Calculations on CaMgLaPt2 (F222) with vdW-DF-C09 (remark: doubtful: it includes the strain energy of another functional's geometry) yield an energy of mixing from Mg2LaPt2 and Ca2LaPt2 in the I4/mmm structure of 6.583 meV/atom.
Calculations on Ag2HgSnS3Te (Cm) with DFT-PBEsol yield a volume of 25.8 Å³/atom.